First-principles data

Q: What does G₀W₀@r2SCAN give for Rb3LaF6 in R3, No. 146?
A: The smallest direct energy gap from single-shot GW with r²SCAN orbitals and eigenvalues is 9.96 eV and the G₀W₀/r²SCAN gap difference E_g(direct) − E_g(fundamental) is 0.03 eV.

Task: estimate the G₀W₀@r2SCAN result for YAgO2 in P63/mmc, No. 194.
Answer: smallest direct energy gap from single-shot GW with r²SCAN orbitals and eigenvalues 4.66 eV and G₀W₀/r²SCAN gap difference E_g(direct) − E_g(fundamental) 0.38 eV